DFT results

Task: estimate the DFT-PBEsol result for rock-salt CaSe in Fm-3m, no. 225.
Answer: ρ 3.898 g/cm3, average nearest-neighbour interatomic distance 2.938 Å, lattice constant a 5.876 Å and average Ca-site bond length (6 nearest neighbors) 2.938 Å
In experiments on it, the density is 3.82 g/cm³ and a = 5.92 Å (cF8).

Q: What does DFT-r2SCAN give for tetragonal ordered AlAs<sub>0.5</sub>Sb<sub>0.5</sub> in P-4m2, no. 115 (+0.75% equibiaxial strain in (001))?
A: The hole effective mass (harmonic mean over directions) is 0.220 mₑ, the energy relative to the unstrained structure is 0.895 meV atom⁻¹ and the average of the two in-plane principal stresses (tension taken as positive) is 0.749 GPa.

Q: What does DFT-r2SCAN give for matlockite-type BaFBr in P4/nmm, no. 129?
A: The hole effective mass (harmonic mean over directions) is 1.326 mₑ.

Q: What does DFT (LDA) give for tetragonal LaC2 in I4/mmm?
A: The calculated E<sub>g</sub> is 0.00 eV.
In the lab, it shows a band gap of 0 eV (tI6 (CaC2 type), a metal, no gap).